Calculated properties

formula	theory	remark	result
reaction TiI4* + Si* → TiI3* + SiI* on Si/Ti-terminated C54-TiSi2(131) (axes a < b < c)	rev-vdW-DF2	close to its periodic image, so may depend on the cell's size	Ti-I separation at the saddle point for the dissociating bond 3.98 Å; I–Si distance in the transition state, forming bond 2.64 Å; abs(ν_imag) at the TS, rigid slab 18 cm⁻¹; net atomic Bader charges summed over the adsorbate in the transition state -0.49 e; ZPE correction to Ea,fwd 0.00 eV
dissociation step *Ti(HI)(NH)I2 → *Ti(NH)I2 + *HI on the (100) facet of TiN terminated by both N and Ti	rev-vdW-DF2	-	Ti-I separation at the saddle point for the dissociating bond 3.89 Å; abs(ν_imag) at the TS, rigid slab 16 cm⁻¹; net atomic Bader charges summed over the adsorbate in the transition state -0.47 e; ZPE correction to Ea,fwd 0.00 eV